Calculated properties

## Ta at the Σ9 symmetric tilt GB in fcc Cu with boundary plane (114) and tilt axis [11̄0], areal solute density 0.92 atoms/nm²
DFT-PBEsol results
remark: the same calculation in r2SCAN missed its lab check; a lower structure may exist
energy change on moving the solute from its most stable bulk Cu site to the most stable segregation site (negative if bound): -0.60 eV